First-principles data

Task: estimate the PBEsol on HSE06 geometries result for a Li_Ga-H_i pair in β-gallia in C2/m, No. 12 (charge +1, spin 1, on the Ga site with 4 O at a mean 1.84 Å, about Cs symmetry, nucleus: O with 1 Li at 1.88 Å and 2 Ga at 1.89 to 2.00 Å, with the most spin, mean of 2 alike).
Answer: ¹⁷O A_iso -17.1 MHz, A_dip(¹⁷O) (A∥ = A_iso + 2A_dip) -46.7 MHz, nuclear quadrupole coupling constant of ¹⁷O -7.70 MHz and Voronoi atomic spin population ρ 0.613 electrons

Task: estimate the DD-PBE0 on HSE06 geometries result for N on O's site next to Y on Zr's site in monoclinic ZrO2 in P21/c (charge +1, spin 1/2, on the O site with 3 Zr at a mean 2.09 Å, about C1 symmetry, nucleus: O with 3 Zr at 2.07 to 2.12 Å, 2.71 Å from the atom with the most spin).
Answer: ¹⁷O A_iso -8.91 MHz, A_dip(¹⁷O) (A∥ = A_iso + 2A_dip) -4.70 MHz, nuclear quadrupole coupling constant of ¹⁷O -0.94 MHz and Voronoi atomic spin population ρ 0.027 electrons